| formula | symmetry | system | theory | remark | result | measured |
|---|---|---|---|---|---|---|
| hexagonal MoS2Se2Ti | P-6m2, No. 187 | neutral O in an interstitial position (O_i), 24-atom cell, chemical potentials of the pure elements | MS2 | doubtful: it includes the strain energy of another functional's geometry | energy of formation -1.64 eV | - |
| pyrite-type SnO2 | Pa-3 | (001) surface, 10.3 Å film | DFT-PBEsol | - | electron affinity 7.04 eV | SnO2 (P42/mnm): electron affinity = 4.8 eV |
| Y2ScIn3AlGaN8 | Cm | - | PET-OMAD-S (machine-learned potential) | - | θD from elastic constants 534.8 K | - |
| (110) zinc-blende tin monocarbide surface | - | hydrogen-terminated film, 3.6 Å thick | DFT-PBE | - | surface energy referenced to the bulk and molecular H2 -0.258 J m⁻² | - |
| tetragonal As2CaCoNi | I-4m2, No. 119 | - | PET-OMat-S (machine-learned potential) | - | K0 83 GPa | - |
| (110) tetragonal AuMnZn2 surface | P4/mmm, No. 123 | 3.9 Å thick layer | DFT-PBEsol | - | mean nearest-neighbour distance 2.635 Å; slab thickness between the outermost nuclei 2.482 Å; minimum interatomic distance 2.628 Å | - |
| In4AlP3Sb2 | Cm | - | DFT-PBEsol | - | unit-cell edge length a 7.420 Å; cell parameter along the b axis 4.284 Å; c lattice constant 17.68 Å | - |
| monoclinic GeSiTi2 | C2/m, No. 12 | - | r²SCAN+rVV10 | doubtful | average band velocity magnitude at EF 3.527 10⁵ m/s | - |